DFT results

| formula | case | functional | remark | oxygen 1s ionisation energy referred to the adsorbate-free surface's vacuum level after calibration against a single measured line [eV] | O 1s relative binding energy (substrate line set to zero) [eV] | O 1s BE shift from the substrate line (initial-state part only) [eV] | final-state relaxation term in BE(O 1s) − BE(substrate O 1s) [eV] |
|---|---|---|---|---|---|---|---|
| α-cristobalite SiO2(101) with 4.9 single silanols per nm² | surface O atom (bonded to Si, and to Si of the adsorbate; level with the adsorbate-free surface's top heavy atom) beside the adsorbed product of the step O-SiMe2(NMe2)* + H → O-SiMe2(NMeCH2)* + H2 (earlier: SiMe2(NMe2)2 binds at O-H and loses NMe2 as HNMe2), coverage 0.61 per nm² | r2SCAN ΔSCF on r2SCAN+rVV10 geometries | its lab check passed, but had no case like this; the product may have lower forms | 537.66 | -0.31 | -0.25 | -0.06 |